Calculated properties

crystal  space group  system  method  remark  result
Nb2Te3  C2/m, monoclinic  -  DFT-PBEsol  -  density of states within about 0.4 eV of the Fermi energy 0.587 states/eV per atom
GaCr4AuS8  F-43m, cubic  neutral v_S center (next to 1 Au and 3 Cr), periodic cell with 28 atoms  DFT-r2SCAN  not the ground state; doubtful: the moment doesn't fit the electron count, so bands are partly filled on this k-mesh  calculated energy gap between occupied and unoccupied states 0.000 eV
WTaN  P31m, trigonal  (10-10) face, 18.0-Å-thick slab  DFT-r2SCAN  -  density of states within about 0.2 eV of the Fermi energy 0.505 states/eV per atom
SrCaSn  P31m  neutral Sr interstitial, 27-atom cell, from the pure elements  DFT-HSE06  doubtful: it includes the strain energy of another functional's geometry  ΔE_f 3.4 eV